Within DFT (PBEsol), In$_{3}$P$_{2}$As in #8 (ordered, space group Cm, 39% unlike pairs) is found to have a ΔE relative to the Cm ordered structure (50% unlike pairs) of 1.573 meV/atom.
Within DFT (PBEsol), In3As2Sb in Cm is found to have a ΔE relative to the Cm ordered structure (50% unlike pairs) of 5.342 meV/atom.